{"compound": "IrGa₂", "space_group": "Cmcm", "system": "free holes", "method": "HSE06 + SOC", "thermopower at 300 K for a doping level of 1e+18 cm⁻³ [μV K⁻¹]": 1, "thermopower at 300 K for a doping level of 1e+19 cm⁻³ [μV K⁻¹]": 1, "thermopower at 300 K for a doping level of 1e+20 cm⁻³ [μV K⁻¹]": 1, "thermopower at 300 K for a doping level of 1e+21 cm⁻³ [μV K⁻¹]": 1}
{"compound": "AgBiCr₂O₈", "space_group": "I4̄", "system": "free carriers (electrons)", "method": "r2SCAN + SOC", "remark": "The undoped crystal's own electrons and holes change the coefficient by 10 μV/K or more up to 10¹⁸ per cm³ at 900 K, and the second set's often at heavier doping and lower temperature too. Those values hang on the gap, and on giving electrons and holes the same relaxation time. r2SCAN usually makes a gap too narrow. HSE06 gives these bands a gap of 2.28 eV", "thermopower at 300 K for a doping level of 1e+18 cm⁻³ [μV K⁻¹]": -679, "thermopower at 300 K for a doping level of 1e+19 cm⁻³ [μV K⁻¹]": -481, "thermopower at 300 K for a doping level of 1e+20 cm⁻³ [μV K⁻¹]": -288, "thermopower at 300 K for a doping level of 1e+21 cm⁻³ [μV K⁻¹]": -116}
{"compound": "ScPSe₄", "space_group": "P1̄", "system": "free holes", "method": "r2SCAN + SOC", "remark": "The undoped crystal's own electrons and holes change the coefficient by 10 μV/K or more up to 10¹⁸ per cm³ at 900 K, and the second set's often at heavier doping and lower temperature too. Those values hang on the gap, and on giving electrons and holes the same relaxation time. r2SCAN usually makes a gap too narrow. HSE06 gives these bands a gap of 1.72 eV", "thermopower at 900 K for a doping level of 1e+18 cm⁻³ [μV K⁻¹]": 638, "thermopower at 900 K for a doping level of 1e+19 cm⁻³ [μV K⁻¹]": 534, "thermopower at 900 K for a doping level of 1e+20 cm⁻³ [μV K⁻¹]": 337, "thermopower at 900 K for a doping level of 1e+21 cm⁻³ [μV K⁻¹]": 148}
{"compound": "Tl₂B₂Se₇", "space_group": "C2/c", "method": "HSE", "ion-clamped dielectric constant": 6.81, "refraction index": 2.61, "birefringence": 0.439, "below-bandgap Fresnel reflectance": 0.199, "αel [Å³ per formula unit]": 44.2}
{"compound": "Ga₇Te₁₀", "space_group": "R32", "method": "HSE", "ni at 900 K [per cm³]": 2.9e+16}
{"compound": "olivine-type Mg₂GeS₄", "system": "free carriers (electrons)", "method": "HSE06 + SOC", "maximum power factor divided by relaxation time at 300 K with a Seebeck coefficient magnitude of at least 100 μV/K [×10¹⁰ W/(m K² s)]": 7.5}
{"compound": "Mg₂OS", "space_group": "Pmmn", "system": "at 600 K", "method": "r²SCAN", "κ-weighted median phonon group velocity for transport along the most conductive direction [km s⁻¹]": 3.6, "median lifetime of the phonons responsible for heat conduction along the easiest heat-flow direction [ps]": 0.85}
{"compound": "K₂CoSe₂", "space_group": "Ibam", "method": "r2SCAN+rVV10", "mean phonon frequency ⟨ω⟩ for K atoms [1/cm]": 114, "mean phonon frequency ⟨ω⟩ for Co atoms [1/cm]": 167, "mean phonon frequency ⟨ω⟩ for Se atoms [1/cm]": 121}
{"compound": "BaGaAlS₄", "space_group": "P4/nbm", "method": "r2SCAN+rVV10", "mean force-constant self-term for Ba [N/m]": 68, "mean force-constant self-term for Ga [N/m]": 189, "mean force-constant self-term for Al [N/m]": 222, "mean force-constant self-term for S [N/m]": 138}
{"compound": "K₂Al₂Sb₂O₇", "space_group": "P3̄m1", "method": "r²SCAN", "remark": "without LO-TO splitting", "ω_max(Γ) [1/cm]": 1002}
{"compound": "MoSi2-type Ti2Pd", "space_group": "I4/mmm", "system": "at 300 K", "method": "r²SCAN", "remark": "metallic, and in good metals electrons carry most of the heat; the lattice part leaves out scattering by electrons, so may be too high", "electronic heat conductivity λe at 300 K by the Wiedemann–Franz–Lorenz law [W/(m K)]": 47, "lattice thermal conductivity (kL) [W/(m K)]": 10, "lattice contribution to thermal conductivity in the isotopically pure limit [W/(m K)]": 10, "κph with boundary scattering for 100 nm grains [W/(m K)]": 6.0, "phononic thermal diffusivity [mm²/s]": 4.1, "volumetric heat capacity at constant volume [MJ/(m³ K)]": 2.41, "heat-capacity-weighted anharmonic linewidth (% of frequency)": 1.5}
{"compound": "Na₃BaSr₂Sb₃", "space_group": "Amm2", "system": "at 600 K", "method": "r2SCAN+rVV10", "lattice thermal conductivity (kL) [W/(m K)]": 1.1, "lattice contribution to thermal conductivity in the isotopically pure limit [W/(m K)]": 1.1, "κph with boundary scattering for 100 nm grains [W/(m K)]": 0.93, "phononic thermal diffusivity [mm²/s]": 0.88, "volumetric heat capacity at constant volume [MJ/(m³ K)]": 1.26, "heat-capacity-weighted anharmonic linewidth (% of frequency)": 3.3}
{"compound": "Cu₂MgGeTe₄", "space_group": "I4̄2m", "method": "r2SCAN+rVV10 and r2SCAN", "remark": "signs depend on the cell's orientation", "e14 component of the piezoelectric stress tensor [C m⁻²]": 0.01, "e36 component of the piezoelectric stress tensor [C m⁻²]": 0.05}
{"compound": "ZnSnSbAs", "space_group": "I2₁2₁2₁", "method": "r2SCAN+rVV10", "average phonon frequency [1/cm]": 142, "Debye characteristic temperature from the first moment of the phonon spectrum [K]": 272, "largest phonon DOS gap [1/cm]": 0, "ZPE [meV/atom]": 26.3, "specific isochoric heat capacity cv at T = 298 K [J/(g K)]": 0.250}
{"compound": "LaGaOSe2", "space_group": "Pca21", "system": "at 600 K", "method": "r²SCAN", "lattice thermal conductivity κL of an individual 100 nm crystallite along the a axis [W/(m K)]": 1.9, "κL along b in a single 100 nm grain [W/(m K)]": 0.78, "phonon thermal conductivity in the c direction inside one 100 nm grain [W/(m K)]": 2.2}
{"compound": "SrPdF₄", "space_group": "I4/mcm", "method": "r²SCAN", "specific isochoric heat capacity cv at T = 298 K [J/(g K)]": 0.481}